Computed values

r2SCAN run on Ca2In2Bi3(110) slab (C2/m), 8.7 Å thin film finished: work function = 3.9 eV
PBEsol run on ZrCo4P2 (P42/mnm), (001) surface, 7.0 Å film finished: work function = 4.6 eV
r2SCAN run on Ga4AlAs5(100) slab (I-4), 4.5 Å thin film finished: work function = 4.8 eV
r²SCAN+D3(BJ)-ATM run on RbAgInCl6(100) slab (C2), 6.9 Å thin film finished: work function = 6.9 eV
LDA run on ZrNi5B2(100) slab (Immm), 8.4 Å thin film finished: work function = 4.7 eV
PBEsol+SOC run on CoPt3, (111)-oriented film, roughly 11 angstroms thick finished: work function = 5.5 eV
HSE06 run on Mg3ZnGa4(100) slab (Immm), 4.5 Å thin film finished: work function = 3.4 eV
vdW-DF2 run on Sc3Hf2N4(001) slab (C2/m), 20.2 Å thin film finished: work function = 4.0 eV